HSE06 hybrid DFT gives the (10-10) surface of Sc6IrAs2 (space group P-62m) (6.3 Å film) a DOS near EF (about ±0.2 eV) of 0.640 states/eV per atom.
HSE06 hybrid DFT predicts that trigonal LaZn2As2(10-11) (space group P-3m1) (t_film = 9.7 Å) has a DOS near EF (about ±0.2 eV) of 0.335 states/eV per atom.
DFT-LDA gives the (100) surface of PdZn3 (space group I4/mmm) (9.2 Å film) a DOS near EF (about ±0.2 eV) of 0.316 states/eV per atom.
HSE06 hybrid DFT predicts that a (100) film of LaAu3Al3 (about 9 Å thick (on the ordered crystal's own axes)) has a DOS near EF (about ±0.2 eV) of 0.355 states/eV per atom.
DFT-LDA gives tetragonal LaHf2Ir2(100) (space group I4/mmm) (t_film = 4.5 Å) a DOS near EF (about ±0.2 eV) of 1.086 states/eV per atom.
HSE06 hybrid DFT gives orthorhombic V5Sn(100) (space group Cmmm) (t_film = 4.3 Å) a DOS near EF (about ±0.2 eV) of 0.827 states/eV per atom.
r2SCAN+rVV10 predicts that cubic TiMo2Al(110) (space group F-43m) (t_film = 8.8 Å) has a DOS near EF (about ±0.2 eV) of 0.673 states/eV per atom.
rev-vdW-DF2 predicts that an ultrathin sheet of monoclinic Hf3SnSe6Te2 (space group Cm) (thickness 1 layer) has a DOS near EF (about ±0.2 eV) of 0.172 states/eV per atom.
HISS gives tetragonal CrMnAl (space group I4mm) a DOS near EF (about ±0.2 eV) of 0.408 states/eV per atom and an avg. Fermi velocity vF of 3.806 10⁵ m/s.
DFT-LDA predicts that tetragonal BaAgGaGe2(100) (space group I-4m2) (t_film = 9.2 Å) has a DOS near EF (about ±0.2 eV) of 0.398 states/eV per atom.
r2SCAN+rVV10 predicts that tetragonal ZrNi2Si2(100) (space group I4/mmm) (t_film = 11.2 Å) has a DOS near EF (about ±0.2 eV) of 0.704 states/eV per atom.
vdW-DF-cx predicts that tetragonal MoIr2Co(100) (space group I4/mmm) (t_film = 5.7 Å) has a DOS near EF (about ±0.2 eV) of 1.662 states/eV per atom, a spin polarization around the Fermi energy of -20.57 % and a maximum local spin moment of 1.508 μ_B.
TASK predicts that tetragonal CaRh2Al2 (space group P4/nmm) has a DOS near EF (about ±0.2 eV) of 0.315 states/eV per atom.
optB88-vdW gives tetragonal ZrTaIr2(110) (space group P4/mmm) (t_film = 10.5 Å) a DOS near EF (about ±0.2 eV) of 1.086 states/eV per atom.
DFT (PBEsol) gives a (001) surface slab of BaRhIn2 (thickness ~8 Å, Al replacing the outermost In atoms) a DOS near EF (about ±0.2 eV) of 0.391 states/eV per atom.
SCAN+rVV10 gives tetragonal ZrIn2Al(100) (space group I4/mmm) (t_film = 4.1 Å) (remark: doubtful) a DOS near EF (about ±0.2 eV) of 0.687 states/eV per atom.
TM predicts that trigonal Hf3S2SeTe3 (space group P31m) has a DOS near EF (about ±0.2 eV) of 0.160 states/eV per atom.
optB88-vdW predicts that rhombohedral NbMo3 (space group R-3m) has a DOS near EF (about ±0.2 eV) of 0.524 states/eV per atom and an avg. Fermi velocity vF of 7.308 10⁵ m/s.
DFT-LDA predicts that monoclinic Sc2Cr2CSi2(100) (space group C2/m) (t_film = 12.7 Å) has a DOS near EF (about ±0.2 eV) of 0.604 states/eV per atom, a spin polarization around the Fermi energy of 12.78 % and a maximum local spin moment of 2.804 μ_B.
BEEF-vdW gives orthorhombic Sc6IrCo5(010) (space group Cmmm) (t_film = 13.1 Å) a DOS near EF (about ±0.2 eV) of 0.704 states/eV per atom and a maximum local spin moment of 0.925 μ_B.
rev-vdW-DF2 predicts that orthorhombic Ti2NbSi6(001) (space group C222) (t_film = 13.1 Å) has a DOS near EF (about ±0.2 eV) of 0.567 states/eV per atom.
HSE06 hybrid DFT predicts that trigonal Ti6NO2(11-20) (space group P-31m) (t_film = 10.2 Å) has a DOS near EF (about ±0.2 eV) of 0.438 states/eV per atom.
DFT (PBEsol) predicts that hexagonal Sc3PtGa2Al3(10-10) (space group P-62m) (t_film = 11.5 Å) has a DOS near EF (about ±0.2 eV) of 0.651 states/eV per atom.
vdW-DF2 gives the (100) surface of Co4Ni (space group C2/m) (3.5 Å film) a DOS near EF (about ±0.2 eV) of 1.307 states/eV per atom, a spin polarization around the Fermi energy of -77.18 % and a maximum local spin moment of 1.820 μ_B.